DFT results

We ran scalar-relativistic CCSD(T) on an isolated neutral Fe–Os atom pair (lowest state found, head-on (180° c.m. scattering), c.m. energies) (remark: not checked against measurements; lacks spin-orbit coupling, which matters here) and found that its classical turning point at 30 eV is 1.276 Å and its classical turning point at 100 eV is 1.057 Å.

We ran scalar-relativistic ωB97M-V on an isolated neutral K–Re atom pair (lowest state found, head-on (180° c.m. scattering), c.m. energies) (remark: not checked against measurements; lacks spin-orbit coupling, which matters here) and found that its classical turning point at 1 eV is 2.365 Å, its classical turning point at 3 eV is 2.033 Å, its classical turning point at 10 eV is 1.653 Å, its classical turning point at 30 eV is 1.379 Å and its classical turning point at 100 eV is 1.083 Å.

We ran scalar-relativistic PBE0 on an isolated pair of neutral C and Os atoms (lowest electronic state found, head-on collision, by centre-of-mass energy) (remark: not checked against measurements; lacks spin-orbit coupling, which matters here) and found that its classical turning point at 1 eV is 1.277 Å, its classical turning point at 3 eV is 1.245 Å, its classical turning point at 10 eV is 1.162 Å, its classical turning point at 30 eV is 1.028 Å and its classical turning point at 100 eV is 0.835 Å.

When an isolated pair of neutral He and Hg atoms (lowest electronic state found, head-on collision, by centre-of-mass energy) is calculated with scalar-relativistic r2SCAN (remark: not checked against measurements), the classical turning point at 1000 eV is 0.3083 Å and the classical turning point at 3000 eV is 0.1874 Å.

When an isolated pair of neutral Co and Pd atoms (lowest electronic state found, head-on collision, by centre-of-mass energy) is calculated with scalar-relativistic r2SCAN (remark: not checked against measurements), the classical turning point at 1000 eV is 0.605 Å and the classical turning point at 3000 eV is 0.431 Å.

We ran scalar-relativistic LDA on an isolated pair of neutral Cs and W atoms (lowest electronic state found, head-on collision, by centre-of-mass energy) (remark: not checked against measurements; lacks spin-orbit coupling, which matters here) and found that its classical turning point at 1 eV is 2.189 Å, its classical turning point at 3 eV is 2.044 Å, its classical turning point at 10 eV is 1.811 Å, its classical turning point at 30 eV is 1.566 Å and its classical turning point at 100 eV is 1.274 Å.

When an isolated neutral N–Ta atom pair (lowest state found, head-on (180° c.m. scattering), c.m. energies) is calculated with scalar-relativistic CCSD(T) (remark: not checked against measurements; lacks spin-orbit coupling, which matters here), the classical turning point at 1 eV is 1.309 Å, the classical turning point at 3 eV is 1.275 Å, the classical turning point at 10 eV is 1.188 Å, the classical turning point at 30 eV is 1.047 Å and the classical turning point at 100 eV is 0.849 Å.

We ran scalar-relativistic LDA on an isolated neutral Ni–Ge atom pair (lowest state found, head-on (180° c.m. scattering), c.m. energies) (remark: not checked against measurements) and found that its classical turning point at 1000 eV is 0.553 Å and its classical turning point at 3000 eV is 0.3888 Å.

We ran scalar-relativistic PBE0 on an isolated pair of neutral Ba and Tl atoms (lowest electronic state found, head-on collision, by centre-of-mass energy) (remark: not checked against measurements; lacks spin-orbit coupling, which matters here) and found that its classical turning point at 1 eV is 2.491 Å, its classical turning point at 3 eV is 2.291 Å, its classical turning point at 10 eV is 1.973 Å, its classical turning point at 30 eV is 1.656 Å and its classical turning point at 100 eV is 1.322 Å.

When an isolated neutral N–Ca atom pair (lowest state found, head-on (180° c.m. scattering), c.m. energies) is calculated with scalar-relativistic ωB97M-V (remark: not checked against measurements), the classical turning point at 1 eV is 1.485 Å, the classical turning point at 3 eV is 1.368 Å, the classical turning point at 10 eV is 1.158 Å, the classical turning point at 30 eV is 0.951 Å, the classical turning point at 100 eV is 0.737 Å and the classical turning point at 1000 eV is 0.3383 Å.

We ran scalar-relativistic CCSD(T) on an isolated neutral Mg–Re atom pair (lowest state found, head-on (180° c.m. scattering), c.m. energies) (remark: not checked against measurements; lacks spin-orbit coupling, which matters here) and found that its classical turning point at 3 eV is 2.000 Å, its classical turning point at 10 eV is 1.621 Å, its classical turning point at 30 eV is 1.315 Å and its classical turning point at 100 eV is 1.023 Å.

When an isolated neutral As–Lu atom pair (lowest state found, head-on (180° c.m. scattering), c.m. energies) is calculated with scalar-relativistic CCSD(T) (remark: not checked against measurements), the classical turning point at 1000 eV is 0.664 Å.

We ran scalar-relativistic PBE0 on an isolated pair of neutral Ru and Rh atoms (lowest electronic state found, head-on collision, by centre-of-mass energy) (remark: not checked against measurements) and found that its classical turning point at 1 eV is 1.765 Å, its classical turning point at 3 eV is 1.682 Å, its classical turning point at 10 eV is 1.530 Å, its classical turning point at 30 eV is 1.346 Å, its classical turning point at 100 eV is 1.122 Å and its classical turning point at 300 eV is 0.910 Å.

We ran scalar-relativistic PBE0 on an isolated neutral Na–Br atom pair (lowest state found, head-on (180° c.m. scattering), c.m. energies) (remark: not checked against measurements) and found that its classical turning point at 1000 eV is 0.4598 Å and its classical turning point at 3000 eV is 0.3025 Å.

We ran scalar-relativistic r2SCAN on an isolated pair of neutral Ar and Se atoms (lowest electronic state found, head-on collision, by centre-of-mass energy) (remark: not checked against measurements) and found that its classical turning point at 1 eV is 2.403 Å, its classical turning point at 3 eV is 1.894 Å, its classical turning point at 10 eV is 1.578 Å, its classical turning point at 30 eV is 1.317 Å, its classical turning point at 100 eV is 1.034 Å and its classical turning point at 300 eV is 0.765 Å.

We ran scalar-relativistic MP2 on an isolated neutral F–Cl atom pair (lowest state found, head-on (180° c.m. scattering), c.m. energies) (remark: not checked against measurements) and found that its classical turning point at 1 eV is 1.268 Å, its classical turning point at 3 eV is 1.213 Å, its classical turning point at 10 eV is 1.096 Å, its classical turning point at 30 eV is 0.943 Å, its classical turning point at 100 eV is 0.749 Å and its classical turning point at 300 eV is 0.563 Å.

We ran scalar-relativistic MP2 on an isolated neutral Mg–Co atom pair (lowest state found, head-on (180° c.m. scattering), c.m. energies) (remark: not checked against measurements; less sure, as one determinant describes the pair poorly) and found that its classical turning point at 30 eV is 1.118 Å.

When an isolated neutral Fe–Te atom pair (lowest state found, head-on (180° c.m. scattering), c.m. energies) is calculated with scalar-relativistic CCSD(T) (remark: not checked against measurements), the classical turning point at 3000 eV is 0.4444 Å.

We ran scalar-relativistic CCSD(T) on an isolated neutral Zr–Bi atom pair (lowest state found, head-on (180° c.m. scattering), c.m. energies) (remark: not checked against measurements; lacks spin-orbit coupling, which matters here; less sure, as one determinant describes the pair poorly) and found that its classical turning point at 1 eV is 2.136 Å, its classical turning point at 3 eV is 2.037 Å and its classical turning point at 10 eV is 1.845 Å.

We ran scalar-relativistic r2SCAN on an isolated neutral Se–La atom pair (lowest state found, head-on (180° c.m. scattering), c.m. energies) (remark: not checked against measurements) and found that its classical turning point at 300 eV is 0.932 Å, its classical turning point at 1000 eV is 0.682 Å and its classical turning point at 3000 eV is 0.4807 Å.

We ran scalar-relativistic Hartree-Fock on an isolated neutral Lu–Ir atom pair (lowest state found, head-on (180° c.m. scattering), c.m. energies) (remark: not checked against measurements) and found that its classical turning point at 300 eV is 0.979 Å, its classical turning point at 1000 eV is 0.756 Å and its classical turning point at 3000 eV is 0.577 Å.

We ran scalar-relativistic CCSD(T) on an isolated neutral Na–Ru atom pair (lowest state found, head-on (180° c.m. scattering), c.m. energies) (remark: not checked against measurements) and found that its classical turning point at 1 eV is 1.926 Å, its classical turning point at 3 eV is 1.755 Å, its classical turning point at 10 eV is 1.482 Å, its classical turning point at 30 eV is 1.232 Å, its classical turning point at 100 eV is 0.956 Å and its classical turning point at 300 eV is 0.708 Å.

We ran scalar-relativistic r2SCAN on an isolated neutral H–Au atom pair (lowest state found, head-on (180° c.m. scattering), c.m. energies) (remark: not checked against measurements) and found that its classical turning point at 1000 eV is 0.2261 Å and its classical turning point at 3000 eV is 0.132 Å.

When an isolated neutral Rb–Pt atom pair (lowest state found, head-on (180° c.m. scattering), c.m. energies) is calculated with scalar-relativistic MP2 (remark: not checked against measurements), the classical turning point at 300 eV is 0.950 Å, the classical turning point at 1000 eV is 0.707 Å and the classical turning point at 3000 eV is 0.518 Å.

We ran scalar-relativistic LDA on an isolated pair of neutral As and Ru atoms (lowest electronic state found, head-on collision, by centre-of-mass energy) (remark: not checked against measurements) and found that its classical turning point at 1000 eV is 0.624 Å and its classical turning point at 3000 eV is 0.4523 Å.

When an isolated neutral B–Tc atom pair (lowest state found, head-on (180° c.m. scattering), c.m. energies) is calculated with scalar-relativistic ωB97M-V (remark: not checked against measurements), the classical turning point at 1000 eV is 0.3798 Å and the classical turning point at 3000 eV is 0.2383 Å.

When an isolated pair of neutral B and La atoms (lowest electronic state found, head-on collision, by centre-of-mass energy) is calculated with scalar-relativistic LDA (remark: not checked against measurements), the classical turning point at 1000 eV is 0.4128 Å and the classical turning point at 3000 eV is 0.2607 Å.

We ran scalar-relativistic ωB97M-V on an isolated neutral Mo–Bi atom pair (lowest state found, head-on (180° c.m. scattering), c.m. energies) (remark: not checked against measurements; lacks spin-orbit coupling, which matters here) and found that its classical turning point at 1 eV is 2.126 Å, its classical turning point at 3 eV is 2.018 Å, its classical turning point at 10 eV is 1.824 Å, its classical turning point at 30 eV is 1.582 Å and its classical turning point at 100 eV is 1.274 Å.

We ran scalar-relativistic MP2 on an isolated neutral Mn–In atom pair (lowest state found, head-on (180° c.m. scattering), c.m. energies) (remark: not checked against measurements; less sure, as one determinant describes the pair poorly) and found that its classical turning point at 30 eV is 1.409 Å.

When an isolated neutral Ag–Ir atom pair (lowest state found, head-on (180° c.m. scattering), c.m. energies) is calculated with scalar-relativistic r2SCAN (remark: not checked against measurements; lacks spin-orbit coupling, which matters here), the classical turning point at 1 eV is 1.986 Å, the classical turning point at 3 eV is 1.893 Å, the classical turning point at 10 eV is 1.710 Å, the classical turning point at 30 eV is 1.483 Å and the classical turning point at 100 eV is 1.217 Å.

When the He–He pair (neutral atoms, isolated) (lowest state found, head-on (180° c.m. scattering), c.m. energies) is calculated with scalar-relativistic ωB97M-V (remark: the same calculation in r2SCAN missed its lab check on noble gases' repulsion below 80 eV), the classical turning point at 1 eV is 1.335 Å, the classical turning point at 3 eV is 1.069 Å, the classical turning point at 10 eV is 0.764 Å, the classical turning point at 30 eV is 0.4739 Å, the classical turning point at 100 eV is 0.2316 Å and the classical turning point at 300 eV is 0.1155 Å.

We ran scalar-relativistic Hartree-Fock on an isolated neutral Ar–Ta atom pair (lowest state found, head-on (180° c.m. scattering), c.m. energies) (remark: not checked against measurements) and found that its classical turning point at 300 eV is 0.838 Å, its classical turning point at 1000 eV is 0.595 Å and its classical turning point at 3000 eV is 0.4223 Å.